First-principles data

Within DFT (LDA), ZrPt27Au17B6 in P3m1 is found to have a cell volume per atom of 14.6 Å³/atom.
trigonal ordered InSe0.5S0.5 in P3m1, #156 was studied in r2SCAN+rVV10, where its cell volume per atom equals 32.2 Å³/atom.
tetragonal Fe4BeSbAs in P4/mbm, #127 was studied in DFT-r2SCAN, where its cell volume per atom equals 13.5 Å³/atom.
cubic CaNb3C3 in I4_132, #214 was studied in DFT-r2SCAN, where its cell volume per atom equals 13.8 Å³/atom.
Within DFT-r2SCAN, rhombohedral calcium nitride bromide in R-3m, #166 is found to have a cell volume per atom of 20.3 Å³/atom.
monoclinic CaCdHf2O6 in P2_1/m, #11 was studied in DFT-r2SCAN, where its cell volume per atom equals 12.6 Å³/atom.
trigonal CoNiGa3 in P3m1, #156 was studied in DFT-r2SCAN, where its cell volume per atom equals 13.5 Å³/atom.
Within DFT-r2SCAN, trigonal RhAuSn3 in P3m1, #156 is found to have a cell volume per atom of 22.6 Å³/atom.